Computed values

As2IrCoO6 (P4mm, No. 99) by LDA (remark: doubtful: it includes the strain energy of another functional's geometry) → heat of formation -0.90 eV atom⁻¹
Pb2SnS2Se (Imm2, No. 44), biaxial ε∥ = +3%, (001) plane by r²SCAN → cell volume per atom 27.8 Å^3/atom
TiGe (F-43m) by revPBE (remark: without LO-TO splitting) → highest-frequency Γ mode without LO–TO splitting 238 cm^-1
WSSe (P-6m2, No. 187), biaxial ε∥ = -1%, (0001) plane by PBE+D3(BJ) → ε⊥ (normal to the (0001) plane) 0.345 %
YAlN2 (P3m1) by PBE → GH 42.65 GPa, modulus of elasticity (Hill average) 115.4 GPa, elastic modulus C11 190.7 GPa, elastic modulus C12 85.84 GPa, elastic modulus C13 104.1 GPa
Zr2FePd3 (R-3m) by PBEsol → DOS within ~0.2 eV of EF 1.078 states/eV per atom, near-EF spin polarization -35.05 %, maximum site-projected spin moment 2.590 Bohr magnetons
MgHfO3 (magnesium hafnate) (P4mm, No. 99) by MACE-MPA-0 (machine-learned potential) (remark: doubtful: it relaxed to a cell whose proportions differ from the given one's by over 8%) → heat of formation -3.04 eV atom⁻¹
WSTe (P-6m2, No. 187), ε_[1-100] = +2%, uniaxial by PBE+D3(BJ) → average lateral strain -0.398 %
TaIrCoAl (P4mm) by LDA → calculated bandgap energy 0.00 eV
ZnHgTe2 (P4/mmm) by PET-OMat-S (machine-learned potential) → heat of formation -0.06 eV atom⁻¹
W2SSe3 (P-6m2) by GFN1-xTB (tight binding) → cell volume per atom 18.3 Å^3/atom
BaAl2ZrO6 (R32, No. 155) by PBE → cell volume per atom 11.3 Å^3/atom
ScInN2 (Pmn21) by PBEsol → CBM effective mass 0.34 m_0
InGa2Sb3 (P3m1, No. 156) by PET-OMat-S (machine-learned potential) → GH 22.18 GPa, modulus of elasticity (Hill average) 56.14 GPa, elastic modulus C11 72.04 GPa, elastic modulus C12 25.14 GPa, elastic modulus C13 20.76 GPa, elastic modulus C33 81.58 GPa
MoNi2 (I4/mmm, No. 139) by PET-OMat-S (machine-learned potential) → heat of formation 0.00 eV atom⁻¹
WTi4C5 (R-3m, No. 166), biaxial ε∥ = +3%, (10-10) plane by PET-OMAD-S (machine-learned potential) → E_strained − E_unstrained 27.47 meV per atom, mean biaxial stress (tension positive) 14.26 GPa
CuNiO2 (P4/mmm, No. 123) by r²SCAN (remark: doubtful: it includes the strain energy of another functional's geometry) → heat of formation -0.66 eV atom⁻¹
Al2NI (P-6m2), on the lattice of Ga2NI by LDA → DOS within ~0.2 eV of EF 0.166 states/eV per atom
LiPd2FeO4 (C2/m) by PBEsol → cell volume per atom 10.1 Å^3/atom
HfTiGe2 (Cmmm, No. 65), biaxial ε∥ = +0.75%, (100) plane by PBEsol → d_max from Hf to its first coordination shell 3.105 Å, ε⊥ (normal to the (100) plane) -0.643 %
alpha-germanium selenide (Pnma, No. 62) by LDA → CBM effective mass 0.18 m_0
LiAu3O2 (R-3m) by PBEsol → heat of formation -0.45 eV atom⁻¹
AlInN2 (P3m1, No. 156) by PBEsol → elastic modulus C33 333.0 GPa, elastic modulus C44 62.37 GPa, Poisson's ratio from the Hill-averaged bulk and shear moduli 0.297, empirical-model Hv 11.48 GPa, polycrystalline P-wave velocity 6.947 km/s, speed of sound (shear waves, polycrystal) 3.731 km/s
NiAl5 (C2/m, No. 12) by PET-OMat-S (machine-learned potential) (remark: without LO-TO splitting) → highest-frequency Γ mode without LO–TO splitting 385 cm^-1
Cu4InAu3Sn4 (P4mm, No. 99), biaxial ε∥ = -0.8%, (001) plane by PBE → cell volume per atom 19.4 Å^3/atom
InGa2AlSb2As2 (Cm, No. 8), pressurized to 0.5 GPa by PBE → d_max from Sb to its first coordination shell 2.821 Å, relative volume change -0.982 %
SnGeSeTe (Pmc21, No. 26), biaxial ε∥ = -1%, (100) plane by rev-vdW-DF2 → cell volume per atom 27.4 Å^3/atom
BiAs (bismuth arsenide) (R3m, No. 160) by PBE → lowest optical phonon frequency at Γ (imaginary shown as negative) 107.4 cm^-1
AlRhCo2 (Pmmm, No. 47) by PBEsol → DOS within ~0.2 eV of EF 1.429 states/eV per atom, near-EF spin polarization -25.65 %, maximum site-projected spin moment 1.016 Bohr magnetons
GaAl2PAs2 (P3m1, No. 156), biaxial ε∥ = -1%, (0001) plane by PET-OMat-S (machine-learned potential) → E_strained − E_unstrained 2.294 meV per atom, mean biaxial stress (tension positive) -1.639 GPa
SnSi4C5 (I-4m2, No. 119) by BLYP → calculated min. direct gap 1.495 eV
Zr5CN4 (C2/m, No. 12) by r²SCAN → heat of formation -1.84 eV atom⁻¹